Simulation summary

Within B3LYP-D4/C-PCM with 12 explicit outer waters, the [Ru(C6H5N3)2(H2O)4]3+ cation in aqueous media (octahedral, doublet, ligand bound by 2 ring N, protonated at ring N ×2; ligand, in any protonation state: benzotriazole) is found to have an average distance between Ru and the coordinating ring N of the ligand of 2.030 Å, an average ruthenium–water bond length of 2.066 Å, a number of hydrogen bonds accepted from the solute by outer-shell water molecules of 10 and a hydrogen-bond number NHB (donor: outer waters, acceptor: solute) of 1.